compound; space group; system; functional; remark; result
reaction (Cp)* → CHCHCHCHCH* on Ni-terminated δ-Ni2Si(100) (axes b < a < c); -; -; rev-vdW-DF2; -; "transition-state C–C bond length for the bond being broken 2.09 Å; imaginary frequency of the transition state (magnitude, rigid slab) 326 cm-1; transition-state net Bader charge of the adsorbate -0.55 e; ZPE(TS) − ZPE(reactant state) -0.04 eV"
amorphous HfO₂ with 6.7×10¹⁴ OH/cm²; -; "bis(ethylcyclopentadienyl)ruthenium adsorbed on a full inhibitor layer of (dimethylamino)trimethylsilane (bound by SiMe3(NMe2) + H* → SiC3H9* + C2H7N; 2.5 per nm²), less one molecule per cell,, supercell area of 1.19 nm²"; transition-state theory on r²SCAN+rVV10; "not checked against measurements; one patch of a glass that a learned potential made; with estimated vibrations"; "Arrhenius E_des for intact molecular desorption at 250 °C 0.94 eV; log10(ν_des / s⁻¹) for desorption of the intact molecule at 250 °C 18.2; log10 of the molecular desorption rate constant in s⁻¹ at 150 °C 7.0; log10 of the molecular desorption rate constant in s⁻¹ at 250 °C 9.2; log10 of the molecular desorption rate constant in s⁻¹ at 350 °C 10.6"
amorphous multicomponent oxide with In, Ga and Zn cations in a mole ratio of 5:1:3; -; O atom (bonded to 2 In and 2 Zn at 1.95 to 2.19 Å) (the lower in coupling of 2 such), defect-free, melt-quenched sample 2; r²SCAN with semicore states; "such values missed their lab check; a learned potential made the glass"; ¹⁷O C_Q -1.63 MHz
SiC; F-43m; intrinsic SF on (111), p-type, carrier concentration 2×10²⁰ cm⁻³; DFT-r2SCAN; not checked against measurements; fault energy per unit area 13.9 mJ/m²